Simulation summary

rhombohedral AsBr3Cl14 (R3, #146) / r2SCAN+D4 / magnetization M: 0.0 μB/atom
hexagonal BeHfN2 (P63mc, #186) / r2SCAN / magnetization M: 0.0 μB/atom
orthorhombic BiGdIr (Pnma, #62) / r2SCAN (remark: the magnetic order is undecided) / magnetization M: 0.0 μB/atom
cubic Mo4S8Sn (F-43m, #216) / r2SCAN / magnetization M: 0.0 μB/atom
hexagonal BiLaPd (P63mc, #186) / r2SCAN / magnetization M: 0.0 μB/atom
zinc blende CoO (F-43m, #216) / r2SCAN / magnetization M: 0.0 μB/atom
hexagonal Cl3KrMo (P63/mmc, #194) / HSE06 / magnetization M: 0.0 μB/atom
rhombohedral ScSiTe3 (R-3, #148) / vdW-DF3-opt2 / magnetization M: 0.0 μB/atom
Cr2SiO6 (P42/mnm) / r2SCAN / magnetization M: 0.4 μB/atom
hexagonal AlCaIr3Y (P-6m2, #187) / r2SCAN / magnetization M: 0.0 μB/atom
orthorhombic CuDyGe2 (Cmcm, #63) / r2SCAN (remark: 4f moments left out) / magnetization M: 0.0 μB/atom
La2Ni2I (P63/mmc) / r2SCAN+rVV10 / magnetization M: 0.0 μB/atom